Simulation summary

With r²SCAN+rVV10, we obtain for the reaction OH* + iPrOH → OiPr* + H2O (iPrOH = isopropanol) on amorphous Al2O3 with 7.2×10¹⁴ OH/cm² (1.11 nm² cell) (remark: not checked against measurements; one patch of a glass that a learned potential made; the slab has a lower form) an E(adsorbed products) − E(separated reactants) of -0.71 eV, an energy of the separated products relative to the separated reactants of -0.10 eV and a gaseous product desorption energy of 0.61 eV.

With r²SCAN+rVV10, we obtain for the reaction H* + H* → H2(g) (recombinative desorption) at the two atoms of one dimer (Ge-H and Ge-H) on otherwise clean Si(001)-2×1, with its top three layers of Ge (2.36 nm² cell) (remark: not checked against measurements; other bonds change too; the surface rearranged as it relaxed) a ΔE_rxn (separated products) of 1.20 eV, a ΔEr to the adsorbed product state, prior to desorption of 1.13 eV and a ΔE_des of the gaseous product of 0.07 eV.

With rev-vdW-DF2, we obtain for cyclo[C(CHC)CCCHCH]* fragmentation to cyclo[CCCCHCH]* + CHC* on the (10-15) surface of ruthenium (remark: not checked against measurements) a ΔEr (each adsorbed species calculated separately) of 0.10 eV.

Calculations on the reaction MoO2Cl2 → MoO2Cl* + Cl* at a full inhibitor layer of methanethiol (bound by MeSH → CH3S* + ½ H2; 7.8 per nm²) on bare Mo(110) (1.54 nm² cell) with optB88-vdW//r²SCAN+rVV10 (remark: not checked against measurements; a product has no bond to the surface, and might desorb; includes a rearrangement of the surface; the inhibitors move aside, over an unknown barrier) yield an E(adsorbed products) − E(separated reactants) of -0.95 eV.

Calculations on the reaction Ti(N(CH3)2)2NCl* → Ti(N(CH3)2)2Cl* + N* on N/Ti-terminated TiN(100) with rev-vdW-DF2 (remark: this method puts whole depositions too far uphill) yield a ΔEr (each adsorbed species calculated separately) of 2.71 eV.

With r²SCAN+rVV10, we obtain for the reaction Si-O + HF → Si-F + H-O of one molecule with one Si-O bond in SiO2 glass of ordinary density modelled by the bond-switching method (at one 1.61 Å bond picked as typical, with the attacked Si bonded to 4 O, and the leaving O to 2 Si at an angle of 141° to the bond) (remark: this method missed its lab check on reaction energies; the glass is a bond-switching model) an energy of the product minus that of the free molecule plus the empty glass of 0.12 eV.

Calculations on the reaction O-[C4H12NSi]* + HfCp(NMe2)3 → O-Hf(C5H5)(NMe2)2* + [C4H12NSi]NMe2 (HfCp(NMe2)3 = (cyclopentadienyl)tris(dimethylamido)hafnium) at a full inhibitor layer of bis(dimethylamino)dimethylsilane (bound by SiMe2(NMe2)2 + H* → SiC4H12N* + C2H7N; 1.7 per nm²), less one molecule per cell, on amorphous HfO2 with 6.7×10¹⁴ OH/cm² (1.19 nm² cell) with ωB97M-V//r²SCAN+rVV10 (remark: not checked against measurements; one patch of a glass that a learned potential made) yield an E(adsorbed products) − E(separated reactants) of -1.35 eV and an energy of the separated products relative to the separated reactants of 0.01 eV.

Calculations on the reaction Ir(CH2CHCH2)2* + O* → Ir(CH2CHCH2)(CH2CHCH)* + OH* on Ir(211) with r²SCAN+rVV10//rev-vdW-DF2 (remark: this method puts whole depositions too far uphill) yield a ΔEr (each adsorbed species calculated separately) of -0.21 eV.

Calculations on the surface reaction CHOH_ads → CH_ads + OH_ads over Co(0001) with optB88-vdW//rev-vdW-DF2 (remark: not checked against measurements) yield a ΔEr (each adsorbed species calculated separately) of -1.11 eV.

With HSE06-D3(BJ)//r²SCAN+rVV10 with a ωB97M-V cluster correction, we obtain for the etch step (*Si)3SiH + Br2(g) → (*Si)2SiHBr + *SiBr (Br2 breaking the Si-Si back bond) on Si(111) capped by a monolayer of H, one on each topmost Si (1.15 nm² cell) (remark: not checked against measurements; a ligand bridges two atoms, which the equation doesn't show; other bonds change too) an energy of the product relative to the separated reactants of 0.08 eV.

With RPBE//rev-vdW-DF2, we obtain for Rh(acac)2* → Rh(acac)* + acac* on Rh(211) (acac: acetylacetonate) (remark: this method puts whole depositions too far uphill) a ΔEr (each adsorbed species calculated separately) of -0.55 eV.

With optB88-vdW//rev-vdW-DF2, we obtain for Cl atom transfer from adsorbed Al(CH3)ClI to the Al-terminated Al3Ta(110) surface, leaving Al(CH3)I* (remark: this method puts whole depositions too far uphill) a ΔEr (each adsorbed species calculated separately) of 0.45 eV.

Calculations on the reaction AlCpCl* → AlCl* + (Cp)* on Al/Ni-terminated NiAl(110) with RPBE//rev-vdW-DF2 (remark: this method puts whole depositions too far uphill) yield a ΔEr (each adsorbed species calculated separately) of 0.47 eV.

With optB88-vdW//r²SCAN+rVV10, we obtain for the reaction [C2H2N3]* + Ru(tmm)(CO)3 → [C2H2N3]Ru(tmm)(CO)2* + CO (Ru(tmm)(CO)3 = tricarbonyl(trimethylenemethane)ruthenium) at a full inhibitor layer of 1,2,4-triazole (bound by triazole + NH2* → C2H2N3* + NH3; 3.4 per nm²), less one molecule per cell, on amorphous Si3N4 film surface with NH2 and NH site densities of 4.3 and 4.3 nm⁻², respectively (1.16 nm² cell) (remark: not checked against measurements; its edge-sharing tetrahedra may be unusually reactive; one patch of a glass that a learned potential made; the slab has a lower form) an E(adsorbed products) − E(separated reactants) of -0.01 eV.

With r²SCAN+rVV10, we obtain for the reaction [C4H11O3P]* + Ru(tmm)(CO)3 → [C4H11O3P]Ru(tmm)(CO)2* + CO (Ru(tmm)(CO)3 = tricarbonyl(trimethylenemethane)ruthenium) at a full inhibitor layer of butylphosphonic acid (bound by BuPO3H2 + OH* → PC4H10O3* + H2O; 3.4 per nm²) on amorphous TiO2 with 4.1×10¹⁴ OH/cm² (1.46 nm² cell) (remark: not checked against measurements; one patch of a glass that a learned potential made; the separated products may be too high) an energy of the separated products relative to the separated reactants of 0.88 eV.

Calculations on the reaction Al(CH3)F2* → AlF2* + CH3* on Al-terminated γ-TiAl(110) with optB88-vdW//rev-vdW-DF2 (remark: this method puts whole depositions too far uphill) yield a ΔEr (each adsorbed species calculated separately) of 0.60 eV.